Computed values

We ran LAK on r2SCAN geometries on an O atom (bonded to 3 Zn; 3.59 Å from the defect) at interstitial H (charge -1; as a hydroxyl; nearest metals Zn at 2.4 Å, Zn at 2.4 Å, Zn at 2.6 Å, Zn at 2.6 Å and Zn at 3.3 Å) in a-Ga-Zn-O (cation ratio Ga:Zn = 1:5) (remark: such values missed their lab check; a learned potential made the glass; it may ionize in a larger cell; metals trap two of the electrons, and in HSE06 such forms are almost never as stable as charge +1; includes a lasting rearrangement of the glass) and found that its ¹⁷O quadrupole coupling constant (C_Q) is 2.85 MHz.